hydrogen-passivated Si₀.₅Ge₀.₅(100)-2×1 surface with a single H bonded to every dimer atom, etch step (*Ge)(*Si)(*SiH)GeF + HF(g) + H2O(g) → (*Si)(*SiH)GeF2 + *GeH + H2O(g) (HF breaking the Ge-Ge back bond, with H2O as the proton's relay), at the reacting Ge, whose initial neighbours F, Si, Si and Ge sit at 1.77, 2.40, 2.47 and 2.44 Å, with cleavage of the 2.44 Å bond, lateral cell area 1.22 nm²
functional: r2SCAN+rVV10
remark: one random arrangement of the alloy
length of the newly formed Ge–F bond in the product: 1.75 Å
length of the newly formed Ge–H bond in the product: 1.54 Å

H/Ge(110) at a coverage of one H on every top-layer Ge atom, etch step (*Ge)(*GeH)2Ge• + COF2(g) → (*Ge)(*GeH)2GeF + COF(g) (the dangling bond taking F from COF2), in-plane cell area of 1.36 nm²
functional: r2SCAN+rVV10
length of the newly formed Ge–F bond in the product: 1.78 Å